Simulation summary

Task: estimate the r²SCAN+rVV10 result for a free-standing (001) film of 6 cation layers cut from tetragonal (P42/nmc) ZrO2 (indexed on a 3.6 × 3.6 × 5.2 Å cell, with 1 × (O added as a peroxide) on each face per 26 Å² cell) (remark: not checked against measurements; the k-mesh can miss a band edge).
Answer: ionization energy averaged over both surfaces 7.30 eV, mean of the top- and bottom-surface EAs 3.56 eV and computed band gap (counting any surface states) 3.7 eV